crystal  space group  method  remark  result
Ia-3 Lu2O3 (100)/R-3c Ga2O3 (01-12)  -  r2SCAN+rVV10 with HSE06 band edges  -  valence offset (film less substrate) 1.35 eV; conduction offset (film less substrate) 2.44 eV
Pnma BiF3(010) on F-43m GaN(100)  -  r2SCAN+rVV10  -  work of separation 2.85 J/m²; shortest distance across 1.89 Å; interface dipole -1.45 eV
In0.1875Al0.5Ga0.3125N/GaN on ZnO(0001)  -  HSE06+SOC  this method failed a lab check: barrier for holes  hole barrier from the first layer into the second -0.206 eV
Zr6Ti4Al3Sb3  P-62m, #189  r2SCAN  -  bulk modulus 117 GPa
P63/mmc V2GaC (0001) deposited on I4/mmm Ba2ZrO4 (001)  -  r2SCAN+rVV10  this method failed a lab check: work of separation  work of separation 1.04 J/m²
Pm-3m NiAl(110) on Fd-3m Lu2Ti2O7(110)  -  r2SCAN+rVV10  -  shortest distance across 1.86 Å; interface dipole 1.52 eV
F-43m BeS (100)/Pnma Sr3SiO (010), lattice match 4  -  r2SCAN+rVV10 with HSE06 band edges  -  valence offset (film less substrate) -4.15 eV; conduction offset (film less substrate) -0.751 eV
Pmmn Ag3Sn(001) on Cm ScAl3N4(010) [wurtzite (11-20)]  -  r2SCAN+rVV10  -  shortest distance across 2.20 Å; interface dipole 1.05 eV
Nb3Ge/Si (110) interface  -  r2SCAN  -  interface energy 0.374 J/m²
R-3c Ga2O3 (0001) deposited on P-3m1 Ge2Sb2Te5 (0001)  -  r2SCAN+rVV10  -  work of separation 0.444 J/m²; shortest distance across 2.88 Å; interface dipole 0.912 eV
P4/ncc Sr3SiO5 (100)/P-3m1 La2O3 (0001)  -  r2SCAN+rVV10 with HSE06 band edges  -  valence offset (film less substrate) 0.713 eV; conduction offset (film less substrate) 1.05 eV
ScSi on Si(111)  -  r2SCAN with HSE06 band edges  this method failed a lab check: a barrier's change on adding atoms  electron barrier 0.400 eV; hole barrier 0.719 eV